Calculated properties

surface reaction SiI₃OC(CH₃)(CHC(CH₃)(O))(ads) → acac(ads) + SiI₃(ads) on IrSi(011) with Si termination (lattice parameters b < a < c), acac: acetylacetonate by harmonic transition-state theory on rev-vdW-DF2 (remark: this method missed its lab check on barriers; only an estimate, as no saddle converged; further bonds break past the saddle) → log10 of the backward rate constant in s⁻¹ (300 °C, per site at unit coverages) -3.2, log10 of the reaction probability per collision from the gas (300 °C) 0.0
gas-phase dissociative electron attachment e⁻ + HfCp2F2 → HfCp2F⁻ + F by r2SCAN-D4//ωB97X-D3(BJ) (remark: not checked against measurements) → thermochemical threshold energy at 0 K 6.08 eV
Sc-doped wurtzite GaN with Sc on 25% of cation sites, no applied stress, one SQS realization with cell contents Ga₃₆Sc₁₂N₄₈ by r2SCAN+rVV10 (remark: not checked against measurements) → electromechanical coupling kt² 7.2 %
CH₃C(CH₂)C(CH₃)CH₃ adsorbate on Ru/Si-terminated RuSi(110) in the CsCl structure by rev-vdW-DF2 (remark: this method missed its lab check) → formation energy (against CH4(g) and H2(g)) 4.11 eV